DFT results

| formula | case | functional | remark | height above the sheet's mid-plane [Å] |
|---|---|---|---|---|
| one W atom on free-standing monolayer 1T-PtS2 with one S vacancy in the upper face | where it lands from below | r2SCAN+rVV10 | this method missed its lab check | -2.08 |
| isolated Ag atom on defective free-standing ML 1T-ZrS2 (one V_S, upper S sublayer) | in its adsorbed configuration, reached from the upper face | r2SCAN+rVV10 | this method missed its lab check | 1.75 |